MoGeAs (C2/m, monoclinic), temperature: 300 by Boltzmann equation in PET-MAD, on a structure that the potential relaxed and DFT didn't (remark: without scattering by electrons; metallic, and in good metals electrons carry most of the heat; the lattice part leaves out scattering by electrons, so may be too high) -> κL along b at 300 K (BTE, MLIP) 12.39 W/m·K, lattice thermal conductivity κL in the c direction at 300 K from the phonon BTE with a machine learning interatomic potential 10.55 W/m·K
Rh3GaPb2 (P6/mmm) by r2SCAN meta-GGA -> ρ_calc 11.07 g cm⁻³, decomposition energy ΔEd (compound minus competing phases) 194 meV per atom, atomization energy per atom 4.29 eV atom⁻¹, electronic density of states at the Fermi level N(EF) 0.70 per eV per atom
InGa3Sb4 (I-42m) by r2SCAN with the gap of HSE06, with independent particles -> k_film(365 nm) 1.84, thin-film refractive index (n) at λ = 365 nm 3.95
(1 0 2) BeB2CN4 surface (I-42m, tetragonal) by r2SCAN meta-GGA -> surface formation energy 2.54 J m⁻²